crystal & case & method & remark & Hf 4f7/2 BE (vs. E_vac of the adsorbate-free surface, one-point calibration to experiment) [eV] \\
\hline
fluorinated monoclinic HfO2(001), with 7.6 bridging F per nm² & surface Hf atom (bonded to 4 O and 2 F, and to F of the adsorbate; 1.0 Å below the adsorbate-free surface's top heavy atom) beside reacted MoF6 (split into F5Mo (on Hf and O) and F (on Hf)), coverage 0.95 per nm² & HSE06 ΔSCF on r²SCAN+rVV10 geometries & its lab check passed, but had no case like this; one of several forms of this termination; the surface is metastable, as it has a lower form; its calibration, in a metal, may not carry over; other products may be lower; less sure for a transition metal in a compound & 22.76 \\